DFT results

Q: What does DFT (LDA) give for copper yttrium chloride (CuYCl$_4$) [P2/m, #10]?
A: The calculated band gap is 1.2 eV.

Task: estimate the GW (G0W0 from PBE) result for rutile (TiO$_2$) (uniaxial [001] strain of +1%).
Answer: calculated band gap 3.1 eV
Experiment gives unstrained TiO2 (rutile, P42/mnm) a band gap of 3.0 eV.